{"compound": "intermetallic Hf₂IrAl₃", "space_group": "P6₃/mmc", "system": "(10-10) surface plane, 9.0 Å slab", "method": "DFT (r2SCAN)", "D(E) averaged from about 0.2 eV below to about 0.2 eV above EF [states/eV per atom]": 0.835}